## zinc-blende InP (space group F-43m), Be on In's site next to a vacancy of P, charge +2, atom: P with 1 Be at 2.14 Å and 3 In at 2.57 to 2.59 Å, 2.1 Å from the defect
PBEsol ΔSCF on r2SCAN geometries results
remark: such values missed their lab check, which had only other elements; one k-point can split like atoms by about 0.3 eV
P 2p core-level shift relative to the perfect crystal: 0.34 eV